## CSi<sub>5</sub> [No. 21], +3% (010) biaxial strain
DFT-PBEsol results
calculated bandgap: 0.0 eV